compound	symmetry	method	result
(NH4)2Pt(C2O4)2·2H2O	P21/c	r2SCAN+rVV10	shortest H–O bond length 0.97 Å; shortest N–H bond length 1.03 Å; shortest C–O bond length 1.22 Å; shortest Pt–O bond length 2.01 Å
orthorhombic MnInCrSe3 (manganese indium chromium selenide)	Cmcm	r²SCAN	shortest Mn–Se bond length 2.45 Å; shortest Cr–Se bond length 2.58 Å; shortest In–Se bond length 3.05 Å
rhombohedral SmBiNi2O6 (samarium bismuth nickel oxide)	R3	r2SCAN+U	shortest Ni–O bond length 2.02 Å; shortest Bi–O bond length 2.12 Å; shortest Sm–O bond length 2.26 Å
RuPt3	P4/mmm	r²SCAN	shortest Ru–Pt bond length 2.69 Å; smallest platinum–platinum separation d_min 2.75 Å
monoclinic Mn6(P3O10)(P2O7)2	P21/m	r2SCAN+U	shortest P–O bond length 1.49 Å; shortest Mn–O bond length 2.03 Å
monoclinic ZrTiCr2Fe2 intermetallic	Cm	r²SCAN	smallest chromium–chromium separation d_min 2.33 Å; shortest Cr–Fe bond length 2.37 Å; shortest Ti–Cr bond length 2.69 Å; shortest Ti–Fe bond length 2.71 Å; shortest Zr–Cr bond length 2.92 Å; shortest Zr–Fe bond length 2.92 Å
tetragonal ZrPt2Au intermetallic	I4/mmm	r²SCAN	shortest Pt–Au bond length 2.88 Å; shortest Zr–Pt bond length 2.88 Å
triclinic PuSe2Cl4	P-1	r2SCAN+rVV10	smallest selenium–selenium separation d_min 2.36 Å; shortest Pu–Cl bond length 2.56 Å
hexagonal La2Os2Cl (lanthanum osmium chloride)	P63/mmc	r2SCAN+rVV10	smallest osmium–osmium separation d_min 2.48 Å; shortest La–Os bond length 3.02 Å; shortest La–Cl bond length 3.27 Å
monoclinic Na3LiTi2O6 (sodium lithium titanium oxide)	C2/m	r²SCAN	shortest Ti–O bond length 1.97 Å; shortest Li–O bond length 2.15 Å; shortest Na–O bond length 2.25 Å
C16H12N2S2	P21/m	r2SCAN+rVV10	shortest C–H bond length 1.08 Å; smallest nitrogen–nitrogen separation d_min 1.33 Å; shortest C–N bond length 1.34 Å; smallest carbon–carbon separation d_min 1.38 Å; shortest C–S bond length 1.75 Å
orthorhombic In3Sn2Bi2 intermetallic	Immm	r2SCAN+rVV10	smallest tin–tin separation d_min 3.03 Å; shortest Sn–Bi bond length 3.24 Å; smallest indium–indium separation d_min 3.28 Å
orthorhombic Sc3ZnO (scandium zinc oxide)	Cmcm	r²SCAN	shortest Sc–O bond length 2.25 Å; shortest Sc–Zn bond length 2.78 Å
orthorhombic AgInGa intermetallic	Pmmm	r²SCAN	smallest gallium–gallium separation d_min 2.54 Å; shortest Ag–Ga bond length 2.81 Å; smallest indium–indium separation d_min 2.84 Å
YRhCuSi2	I-4m2	r²SCAN	smallest silicon–silicon separation d_min 2.37 Å; shortest Cu–Si bond length 2.39 Å; shortest Rh–Si bond length 2.39 Å; shortest Y–Si bond length 3.08 Å
Sr2CaAl2Ge2	Immm	r²SCAN	smallest aluminum–aluminum separation d_min 2.50 Å; shortest Al–Ge bond length 2.53 Å; shortest Sr–Ge bond length 3.28 Å; shortest Ca–Al bond length 3.41 Å